{"formula": "dicobalt hexacarbonyl tert-butylacetylene adsorbed on Si(100)-(2×1), with one H on each dimer atom", "case": "coverage 0.42 per nm², intact", "xc": "ωB97M-V//r2SCAN+rVV10", "remark": "not checked against measurements", "adsorption energy (negative if bound) [eV]": -0.72}
{"formula": "amorphous phase of In-Ga-Zn-O with 5:1:3 cation stoichiometry", "case": "O atom (bonded to 2 In and 2 Zn; 3.00 Å from the defect) at an O vacancy (charge +2; the missing O was bonded to 3 In and 1 Zn; nearest metals In at 2.3 Å, In at 2.3 Å, Zn at 2.6 Å, In at 2.6 Å and In at 3.7 Å)", "xc": "HSE06 on r2SCAN geometries", "remark": "such values missed their lab check; a learned potential made the glass", "NQCC C_Q for ¹⁷O [MHz]": -2.88}